Simulation summary

When substitutional hydrogen in cubic diamond (carbon) is calculated with HSE06, the distance between H and its nearest neighbor C in the -2 charge state is 1.12 Å and the off-center displacement of H (charge state -2) is 0.55 Å.